Relaxed structures from a DFT study of interstitial Zn at the As core of the 90° Shockley partial in AlAs (F-43m)

They can include metastable forms and reference structures, such as a clean host or a free molecule. Learned potentials proposed many of the starting structures, and made any amorphous part.

The defect in the dipole's cell (Al288As288Zn), relaxed in r2SCAN:
577
Lattice="19.6482 -19.728 0.0167 22.0094 19.728 -0.0284 0 0 16.0645" pbc="T T T"
Al 22.733 -16.017 0.014
As 22.63 -13.555 0.01
Al 18.007 -12.73 0.01
As 10.987 -10.263 0.018
As 17.978 -10.267 0.01
As 24.896 -10.241 0.006
Al 20.303 -9.445 0.011
As 20.343 -6.982 0.014
As 27.23 -6.987 0.012
Al 22.664 -6.153 0.014
Al 29.54 -6.201 0.031
Al 8.612 -6.125 0.018
Al 15.715 -6.147 0.004
As 8.52 -3.669 0.021
As 15.844 -3.691 0.001
As 22.798 -3.689 0.015
As 29.607 -3.732 0.028
Al 3.826 -2.859 0.008
Al 18.203 -2.869 0.01
Al 25.124 -2.857 0.013
As 18.558 -0.426 0.002
Al 1.12 0.422 0.01
Al 7.936 0.408 0.042
Al 20.872 0.426 -0.007
As 21.18 2.878 0.005
Al 23.506 3.721 0.004
Al 30.62 3.663 0.047
Al 16.673 3.761 0.008
As 30.642 6.137 0.015
As 16.745 6.202 0.012
As 23.624 6.178 0.005
Al 19.04 7.003 0.007
Al 25.952 6.996 0.007
Al 32.985 6.979 -0.008
As 12.146 9.436 0
As 19.065 9.453 0.006
As 25.995 9.458 0.002
Al 14.459 10.2 0.016
Al 21.364 10.285 -0.002
Al 28.322 10.283 0.008
As 14.445 12.639 0.04
As 21.33 12.743 -0.012
As 28.301 12.747 -0.007
Al 16.73 13.471 -0.018
Al 23.636 13.572 -0.013
As 3.453 -0.412 0.071
Al 31.936 -3.034 0.176
Al 13.958 0.622 0.262
As 32.517 -0.624 0.592
Al 11.639 0.614 1.371
As 34.805 -0.639 1.693
As 12.254 -3.579 1.863
Al 24.334 0.434 1.942
As 10.956 2.94 1.928
As 16.975 -16.847 2.004
Al 19.29 -16.011 2.016
As 19.171 -13.554 2.017
As 26.062 -13.514 1.996
Al 14.477 -12.76 2.014
Al 21.485 -12.729 2.018
As 14.473 -10.28 2.013
As 21.453 -10.27 2.017
As 28.332 -10.26 2.006
Al 30.642 -9.499 2.022
Al 9.826 -9.404 2.033
Al 16.811 -9.447 2.019
Al 23.761 -9.435 2.019
As 30.635 -7.059 2.035
As 16.853 -6.979 2.025
As 23.798 -6.977 2.021
As 9.841 -6.912 2.024
Al 19.191 -6.159 2.021
Al 26.109 -6.16 2.02
Al 12.19 -6.063 1.955
As 5.037 -3.668 2.025
As 19.325 -3.697 2.027
As 26.22 -3.697 2.023
Al 35.171 -3.07 1.978
Al 21.664 -2.859 2.016
Al 28.531 -2.889 2.038
Al 14.694 -2.818 1.992
As 21.99 -0.407 1.994
As 28.873 -0.428 2.021
Al 17.525 0.409 2.04
Al 39.35 0.431 1.952
As 4.225 2.876 2
As 17.755 2.869 2.014
As 24.676 2.883 2
Al 34.193 3.591 1.985
Al 20.055 3.706 2.017
Al 27.04 3.689 2
Al 6.487 3.765 1.966
Al 13.223 3.8 1.978
As 34.148 6.084 1.99
As 13.286 6.237 2.011
As 20.169 6.165 2.014
As 27.128 6.156 2.01
Al 8.709 7.025 1.965
Al 15.596 6.988 2.02
Al 22.476 7.003 2.014
Al 29.472 6.966 2.032
As 15.609 9.432 2.031
As 29.51 9.449 2.017
As 22.518 9.464 2.008
Al 17.905 10.248 2.012
Al 24.834 10.295 2.007
As 17.875 12.701 2.004
As 24.813 12.758 1.998
Al 20.163 13.545 1.995
Al 27.134 13.596 2.003
As 20.054 16.003 1.974
Al 22.339 16.851 1.977
As 22.013 19.306 1.977
Al 32.95 -6.349 2.085
Al 7.362 -2.788 2.061
As 15.254 -0.423 2.069
Al 4.654 0.43 2.055
As 31.757 2.828 2.08
As 32.932 -3.934 2.175
As 7.031 -0.339 2.182
Al 31.168 0.443 2.3
As 11.783 -0.389 3.68
Al 35.765 0.373 3.835
Al 11.198 -2.762 3.931
As 38.16 -0.427 3.898
As 20.443 -16.847 4.021
Al 22.746 -16.013 4.027
As 15.665 -13.583 4.018
As 22.633 -13.555 4.024
Al 17.996 -12.746 4.023
Al 24.932 -12.721 4.019
As 10.986 -10.292 4.034
As 17.973 -10.284 4.022
As 24.897 -10.264 4.023
Al 20.297 -9.456 4.024
Al 27.2 -9.451 4.018
Al 13.31 -9.411 4.014
As 20.339 -6.995 4.024
As 27.215 -6.999 4.031
As 13.332 -6.921 3.995
Al 22.656 -6.158 4.025
Al 29.524 -6.227 4.043
Al 15.691 -6.128 4.03
Al 8.684 -6.01 4.034
As 36.305 -3.782 4.02
As 15.792 -3.661 4.041
As 22.782 -3.7 4.024
As 8.714 -3.494 4.039
Al 3.801 -2.869 4.022
Al 18.173 -2.856 4.03
Al 25.1 -2.872 4.026
As 3.455 -0.417 4.015
As 25.339 -0.413 3.982
Al 1.139 0.428 3.994
Al 14.077 0.392 4.043
Al 20.886 0.422 4.034
Al 27.638 0.421 3.974
As 35.434 2.815 3.971
As 14.312 2.866 3.97
As 21.194 2.874 4.02
As 28.178 2.851 4.043
As 7.558 3.021 4
Al 16.61 3.686 4.013
Al 23.52 3.713 4.013
Al 37.785 3.682 3.979
Al 9.858 3.795 3.957
As 16.714 6.146 4.024
As 9.852 6.242 3.966
As 23.638 6.177 4.015
Al 32.982 6.943 4.007
Al 12.149 7.027 4.013
Al 19.016 6.97 4.02
Al 25.963 7.008 4.014
As 19.052 9.427 4.016
As 12.146 9.466 4.021
As 26.017 9.478 4.011
Al 14.463 10.211 4.047
Al 21.351 10.269 4.015
Al 28.348 10.32 4.017
As 21.319 12.729 4.004
As 28.36 12.806 4.005
Al 16.729 13.49 4.018
Al 23.624 13.561 4.002
As 23.507 16.018 3.988
Al 18.901 16.847 3.97
As 29.565 -3.775 4.052
As 18.551 -0.412 4.087
Al 30.58 3.637 4.07
As 30.632 6.111 4.07
As 14.452 12.646 4.079
Al 31.846 -2.989 4.156
As 32.252 -0.576 4.216
Al 8.048 0.623 4.274
Al 10.365 0.61 5.388
Zn 30.527 0.442 5.522
Al 39.324 0.414 5.93
As 10.972 2.945 5.941
As 16.952 -16.861 6.018
Al 19.277 -16.026 6.027
As 19.162 -13.566 6.032
As 26.062 -13.511 6.041
Al 14.487 -12.761 6.027
Al 21.478 -12.739 6.033
As 14.472 -10.284 6.018
As 21.443 -10.279 6.033
As 28.34 -10.254 6.024
Al 16.811 -9.456 6.028
Al 30.648 -9.474 6.043
Al 9.823 -9.412 6.039
Al 23.751 -9.445 6.028
As 16.855 -6.992 6.024
As 23.776 -6.99 6.036
As 9.838 -6.919 6.037
Al 19.191 -6.168 6.03
Al 26.084 -6.181 6.039
Al 12.185 -6.067 6.023
As 5.014 -3.7 6.021
As 19.322 -3.71 6.027
As 26.168 -3.728 6.05
As 12.243 -3.58 6.024
Al 35.194 -2.987 6.044
Al 21.658 -2.87 6.031
Al 7.326 -2.807 6.029
As 35.156 -0.509 6.006
As 21.988 -0.42 6.036
Al 24.296 0.441 6.026
As 4.216 2.882 6.025
As 17.731 2.862 6.026
As 24.655 2.888 6.031
Al 34.265 3.609 6.016
Al 13.259 3.733 5.986
Al 20.046 3.691 6.024
Al 26.999 3.719 6.039
Al 6.487 3.767 6.033
As 34.156 6.088 6.02
As 13.284 6.186 6.005
As 20.164 6.154 6.026
As 27.112 6.178 6.032
Al 8.714 7.025 5.984
Al 15.587 6.972 6.033
Al 22.474 6.99 6.023
As 22.514 9.452 6.02
As 29.504 9.457 6.031
Al 17.908 10.234 6.025
Al 24.83 10.281 6.018
As 17.883 12.684 6.018
As 24.802 12.741 6.008
Al 20.164 13.551 6.01
Al 27.122 13.573 6.007
As 20.052 16.014 5.988
Al 22.34 16.858 5.994
As 22.028 19.318 5.971
As 30.651 -7.029 6.054
Al 32.956 -6.272 6.098
Al 28.473 -2.946 6.053
Al 14.654 -2.797 6.068
As 28.497 -0.501 6.058
As 6.755 -0.408 6.103
Al 4.486 0.42 6.061
Al 17.354 0.416 6.08
As 31.828 2.707 6.149
Al 29.455 6.98 6.061
As 15.608 9.419 6.05
As 32.941 -3.825 6.156
As 14.972 -0.349 6.192
Al 32.96 0.378 6.417
As 10.222 -0.405 7.681
Al 10.836 -2.785 7.938
As 20.432 -16.852 8.038
Al 22.732 -16.018 8.044
As 15.671 -13.564 8.04
As 22.631 -13.555 8.041
Al 18.002 -12.736 8.041
Al 24.921 -12.69 8.035
As 10.979 -10.289 8.048
As 17.97 -10.274 8.041
As 24.897 -10.239 8.037
Al 20.295 -9.451 8.041
Al 13.314 -9.442 8.03
Al 27.208 -9.439 8.031
As 13.358 -6.967 8.008
As 20.329 -6.991 8.045
As 27.232 -6.982 8.042
Al 15.708 -6.155 8.035
Al 22.647 -6.162 8.044
Al 8.61 -6.126 8.047
As 36.322 -3.821 8.037
As 8.519 -3.67 8.049
As 15.838 -3.698 8.033
As 22.76 -3.701 8.05
Al 3.825 -2.859 8.038
Al 18.196 -2.875 8.041
As 18.552 -0.432 8.035
As 38.385 -0.441 8.018
Al 1.121 0.421 8.043
Al 20.864 0.422 8.031
Al 36.112 0.407 8.002
As 35.465 2.814 8.042
As 7.623 2.884 8.012
As 21.178 2.873 8.038
As 14.393 3.017 8.021
Al 23.504 3.716 8.042
Al 37.8 3.707 8.01
Al 9.877 3.776 7.955
Al 16.677 3.756 8.037
As 9.849 6.222 7.986
As 16.748 6.198 8.041
As 23.622 6.174 8.038
Al 32.966 6.946 8.032
Al 12.154 6.994 8.013
Al 19.044 7 8.036
Al 25.947 6.998 8.044
As 12.151 9.437 8.021
As 19.067 9.451 8.036
As 25.993 9.459 8.033
Al 21.365 10.282 8.028
Al 28.321 10.28 8.04
As 21.33 12.741 8.019
As 28.299 12.744 8.023
Al 16.738 13.463 8.031
Al 23.636 13.57 8.017
As 23.524 16.029 8.003
Al 18.923 16.817 8.017
Al 29.543 -6.192 8.058
As 29.619 -3.722 8.064
Al 25.073 -2.864 8.051
As 3.454 -0.412 8.102
As 25.332 -0.404 8.069
Al 7.933 0.408 8.07
Al 27.627 0.473 8.073
As 28.155 2.882 8.054
Al 30.561 3.597 8.142
As 30.628 6.085 8.058
Al 14.455 10.223 8.055
As 14.438 12.671 8.092
Al 31.944 -3.008 8.225
Al 13.963 0.618 8.289
As 32.521 -0.596 8.716
Al 11.64 0.612 9.398
As 34.804 -0.635 9.791
As 12.253 -3.581 9.893
As 16.98 -16.843 10.041
Al 19.295 -16.009 10.047
As 19.172 -13.553 10.047
As 26.062 -13.517 10.026
Al 21.485 -12.731 10.047
As 14.469 -10.283 10.045
As 21.449 -10.272 10.047
As 28.334 -10.266 10.034
Al 30.649 -9.514 10.044
Al 23.756 -9.441 10.049
As 30.643 -7.078 10.049
As 23.786 -6.984 10.049
Al 26.096 -6.175 10.047
Al 12.188 -6.065 9.985
As 26.188 -3.713 10.046
Al 35.17 -3.065 10.043
Al 14.693 -2.82 10.024
As 28.794 -0.451 9.99
Al 39.4 0.441 10.033
As 4.225 2.874 10.031
As 10.958 2.939 9.957
As 17.755 2.865 10.046
Al 34.188 3.589 10.046
Al 6.487 3.762 9.996
Al 13.224 3.799 10.007
As 34.139 6.08 10.031
As 13.287 6.237 10.04
As 20.17 6.162 10.046
Al 8.71 7.02 9.994
Al 15.596 6.987 10.047
Al 22.475 7.002 10.047
As 29.509 9.444 10.046
As 22.519 9.463 10.039
Al 17.91 10.242 10.047
Al 24.834 10.296 10.04
As 17.883 12.693 10.047
As 24.813 12.759 10.029
Al 20.171 13.539 10.033
Al 27.134 13.597 10.032
As 20.069 15.996 10.023
Al 22.352 16.847 10.018
As 22.048 19.304 10.032
Al 14.472 -12.763 10.051
Al 16.807 -9.45 10.051
Al 9.823 -9.406 10.06
As 16.847 -6.982 10.058
As 9.839 -6.913 10.052
Al 32.937 -6.307 10.14
Al 19.184 -6.163 10.055
As 5.038 -3.667 10.055
As 19.308 -3.702 10.065
Al 21.642 -2.864 10.059
Al 28.492 -2.915 10.055
Al 7.363 -2.788 10.091
As 15.253 -0.424 10.102
As 21.922 -0.409 10.071
Al 4.657 0.429 10.086
Al 17.525 0.406 10.076
Al 24.236 0.448 10.063
As 24.651 2.891 10.058
Al 20.054 3.703 10.052
Al 27.01 3.717 10.076
As 27.116 6.176 10.058
Al 29.47 6.958 10.075
As 15.611 9.431 10.058
As 7.033 -0.339 10.212
As 31.748 2.782 10.167
As 32.901 -3.867 10.265
Al 31.055 0.412 10.436
As 11.781 -0.389 11.709
As 38.152 -0.425 11.943
Al 35.78 0.421 11.894
Al 27.186 -9.486 12.047
Al 13.312 -9.402 12.046
As 13.332 -6.913 12.027
As 29.486 -3.91 12.042
Al 11.198 -2.761 11.962
As 25.38 -0.412 12.041
Al 1.161 0.43 12.043
Al 27.691 0.417 11.973
As 14.311 2.866 12.002
As 35.456 2.86 12.023
As 7.557 3.02 12.032
Al 16.609 3.684 12.044
Al 37.8 3.706 12.013
Al 9.858 3.791 11.987
As 9.851 6.238 11.997
Al 12.149 7.022 12.044
Al 32.981 6.964 12.046
As 19.055 9.422 12.05
As 26.015 9.488 12.048
Al 21.354 10.266 12.048
Al 28.349 10.325 12.046
As 21.326 12.725 12.04
As 28.361 12.81 12.034
Al 23.63 13.559 12.037
As 23.518 16.016 12.026
Al 18.902 16.846 12.01
As 20.445 -16.847 12.055
Al 22.747 -16.017 12.06
As 15.676 -13.562 12.052
As 22.628 -13.561 12.056
Al 18.005 -12.736 12.054
Al 24.927 -12.735 12.051
As 10.986 -10.276 12.063
As 17.978 -10.275 12.054
As 24.882 -10.283 12.053
Al 20.301 -9.452 12.055
As 20.34 -6.992 12.056
As 27.183 -7.046 12.055
Al 29.498 -6.331 12.058
Al 22.657 -6.158 12.056
Al 15.692 -6.124 12.064
Al 8.685 -6.008 12.063
As 36.307 -3.784 12.067
As 15.789 -3.658 12.077
As 22.78 -3.699 12.057
As 8.715 -3.493 12.07
Al 3.81 -2.87 12.057
Al 18.169 -2.855 12.072
Al 25.096 -2.869 12.053
As 3.471 -0.417 12.055
As 18.531 -0.41 12.139
Al 14.074 0.393 12.075
Al 20.857 0.428 12.106
As 28.192 2.848 12.078
As 21.183 2.879 12.064
Al 23.506 3.727 12.063
As 16.714 6.142 12.052
As 30.637 6.112 12.103
As 23.632 6.188 12.056
Al 19.016 6.967 12.052
Al 25.958 7.021 12.06
As 12.145 9.46 12.052
Al 14.463 10.204 12.072
As 14.454 12.64 12.104
Al 16.731 13.487 12.056
Al 30.602 3.63 12.165
Al 31.705 -3.046 12.265
Al 8.049 0.622 12.306
As 31.187 -0.624 12.769
Al 10.365 0.61 13.42
As 28.898 -0.605 13.843
As 34.847 -0.484 13.909
As 16.961 -16.852 14.049
Al 28.472 -3.026 14.046
Al 35.14 -2.952 14.044
Al 39.324 0.422 13.964
As 10.971 2.944 13.975
Al 13.257 3.733 14.019
As 13.281 6.187 14.04
As 34.195 6.164 14.048
Al 8.712 7.015 14.018
As 17.888 12.679 14.049
As 24.805 12.744 14.045
Al 20.168 13.549 14.041
Al 27.125 13.573 14.04
As 20.059 16.013 14.019
Al 22.345 16.859 14.027
As 22.025 19.318 14.005
Al 19.283 -16.02 14.061
As 19.165 -13.561 14.064
As 26.059 -13.516 14.074
Al 14.512 -12.718 14.06
Al 21.48 -12.739 14.065
As 21.443 -10.279 14.066
As 28.335 -10.266 14.057
As 14.49 -10.25 14.05
Al 23.75 -9.451 14.06
Al 30.644 -9.494 14.081
Al 9.825 -9.399 14.07
Al 16.826 -9.437 14.061
As 30.639 -7.054 14.089
As 16.867 -6.976 14.058
As 23.775 -6.996 14.066
As 9.839 -6.91 14.07
Al 32.947 -6.308 14.121
Al 19.203 -6.158 14.065
Al 26.085 -6.202 14.067
Al 12.186 -6.061 14.056
As 5.019 -3.7 14.056
As 19.336 -3.701 14.064
As 26.16 -3.749 14.068
As 12.242 -3.575 14.058
Al 21.674 -2.862 14.07
Al 7.33 -2.807 14.064
Al 14.651 -2.794 14.103
As 6.761 -0.408 14.139
As 22.022 -0.413 14.08
Al 4.494 0.421 14.1
Al 17.338 0.421 14.125
Al 24.343 0.444 14.067
As 4.215 2.881 14.059
As 17.725 2.866 14.062
As 24.661 2.895 14.066
Al 20.037 3.699 14.063
Al 27.012 3.713 14.061
Al 34.273 3.701 14.063
Al 6.487 3.763 14.066
As 20.16 6.159 14.063
As 27.12 6.177 14.064
Al 15.587 6.965 14.061
Al 22.469 6.997 14.061
Al 29.46 6.999 14.081
As 15.61 9.409 14.074
As 22.515 9.456 14.056
As 29.504 9.473 14.06
Al 17.908 10.229 14.056
Al 24.83 10.285 14.055
As 32.921 -3.868 14.181
As 14.959 -0.346 14.229
As 31.941 2.836 14.167
Al 32.626 0.453 14.417
As 10.224 -0.403 15.716
Al 35.982 0.393 15.881
As 13.365 -6.954 16.042
As 36.303 -3.809 16.024
Al 10.836 -2.784 15.973
As 25.558 -0.409 16.012
As 38.285 -0.437 15.996
Al 27.947 0.425 16.004
As 35.476 2.827 16.048
As 7.623 2.884 16.047
As 28.232 2.871 16.04
Al 37.801 3.709 16.04
Al 9.876 3.775 15.99
As 9.847 6.22 16.022
As 23.525 16.03 16.037
Al 18.904 16.826 16.027
As 20.433 -16.85 16.072
As 15.679 -13.557 16.07
Al 24.92 -12.691 16.068
Al 13.323 -9.425 16.063
Al 27.206 -9.443 16.065
As 14.391 3.02 16.055
Al 12.151 6.994 16.051
